With PBE0-D3(BJ)//ωB97X-D3(BJ), we obtain for the gas-phase dissociative ionization e⁻ + Se(OH)(OMe) → Se(OH)⁺ + OCH3 + 2 e⁻ (remark: not checked against measurements) a thermodynamic threshold (T = 0 K) of 11.38 eV.
Calculations on the band of the bend of OH bonded to Hf (mixed with the torsion of OH bonded to Si; Hf-O stretch of OH bonded to Hf; one mode per cell) at the reacting site after the step Hf-O-H* + HfCl4 → Hf-O-HfCl3* + HCl (earlier: HfCl4 binds at O-H and loses Cl as HCl, then H2O replaces the grafted group's Cl with OH, releasing HCl (three times)) on (101) surface of α-cristobalite SiO2 with 4.9 Q³ silanols/nm² (1.6 nm² supercell) with r2SCAN+rVV10 (remark: such values missed their lab check in r2SCAN+rVV10; the product may have lower forms) yield a ν̃_harm of 469 cm^-1 and a harmonic frequency of the deuterated isotopologue (D replacing H) of 361 cm^-1.
Calculations on ion-pair production in the gas phase (e + Co(SiCl3)(CO)3 → CO⁺ + Co(SiCl3)(CO)2⁻ + e) with PBE0-D3(BJ)//ωB97X-D3(BJ) (remark: not checked against measurements; the double hybrid and the other functionals disagree) yield a thermodynamic threshold (T = 0 K) of 12.71 eV.
Calculations on pyridine adsorbed on β-Si3N4(0001) with 6.0 OH and 6.0 NH per nm² (1.50 nm² cell) with r2SCAN+rVV10 (remark: the slab has a lower form) yield a d(N_ads–H_surf), shortest of 1.60 angstrom and a net Bader charge on the adsorbed molecule of 0.09 e.
With r2SCAN, we obtain for an In atom (bonded to 6 O; 2.16 Å from the defect) at an O vacancy (charge +2; the missing O was bonded to 4 In; nearest metals In at 2.2 Å, In at 2.4 Å, In at 2.4 Å, In at 2.4 Å and Zn at 3.6 Å) in amorphous multicomponent oxide with In, Ga and Zn cations in a mole ratio of 5:1:3 (remark: not checked against measurements; a learned potential made the glass; without the cell's charged background, about 0.2 eV higher per unit of positive charge; with the core hole its sign may differ) an initial-state indium 1s core-electron binding energy minus its mean value in the film without defects of 0.30 eV and a change in the atom's initial-state In 1s binding energy on introducing the defect of 0.03 eV.
With HSE06, we obtain for sulfur at the oxygen position in monoclinic HfO2 (charge +1, spin 1/2, on the O site with 3 Hf at a mean 2.08 Å, about C1 symmetry, nucleus: Hf with 6 O at 2.05 to 2.25 Å and 1 S at 2.43 Å, 2.43 Å from the atom with the most spin) (remark: this charge is never the stable one) a spin density integrated over the atom's Voronoi cell of 0.011 electrons, an integrated p spin density inside the atomic PAW sphere of 0.001 electrons and a d-projected spin magnetization within the atom's PAW sphere of 0.007 electrons.
Calculations on thermal ALD of Al3Sc on Al/Sc-terminated Al3Sc(111) from ScCp3, then Al(CH3)3, then H2 (doses: 10 Pa for 2 s then 100 Pa for 10 s then 100 Pa for 10 s, with 5 s purges) with a mean-field microkinetic model on RPBE//rev-vdW-DF2 (worse than guessing on published processes) (remark: this model missed its lab check; the precursor already loosens a ligand as it lands; the model has no sink for the precursor's carbon, so any that stays limits growth; saturation is unsure, as dense layers rebuild the surface; no growth of Al3Sc; that may be false, as this functional puts deposition too far uphill) yield a net GPC (Al, 100 °C) of 0.00 atoms/nm² and a net GPC (Sc, 100 °C) of 0.00 atoms/nm².
With HSE06 on r2SCAN geometries, we obtain for an O atom (bonded to 3 In and 1 Zn; 2.85 Å from the defect) at interstitial H (charge -1; as H on metal; nearest metals Zn at 1.9 Å, In at 2.0 Å, In at 2.2 Å, Zn at 3.2 Å and Ga at 3.3 Å) in amorphous multicomponent oxide with In, Ga and Zn cations in a mole ratio of 5:1:6 (remark: such values missed their lab check; a learned potential made the glass; usually not the lowest form at this charge) a nuclear quadrupole coupling constant C_Q of ¹⁷O of 2.68 MHz.